First-principles data

Within r²SCAN, YZrPd2 (space group Amm2) is found to have an Y–Pd nearest-neighbor distance of 2.78 Å and a Zr–Pd nearest-neighbor distance of 2.87 Å.
In12PdY4 (space group Im-3m) was studied in r²SCAN, where its Pd–In nearest-neighbor distance equals 2.66 Å, its distance between nearest indium atoms equals 3.09 Å and its Y–In nearest-neighbor distance equals 3.31 Å.
Within r2SCAN+rVV10, Ag5Se7Sn2 (space group C2) is found to have a Sn–Se nearest-neighbor distance of 2.53 Å and an Ag–Se nearest-neighbor distance of 2.58 Å.
Pd6AgZn (space group C2/m) was studied in r²SCAN, where its Pd–Zn nearest-neighbor distance equals 2.68 Å, its distance between nearest palladium atoms equals 2.70 Å and its Pd–Ag nearest-neighbor distance equals 2.79 Å.